Simulation summary

* Hf5Si3 (P63/mcm), Be substituting for Si, 1 in 12: r²SCAN substitution energy 1.8 eV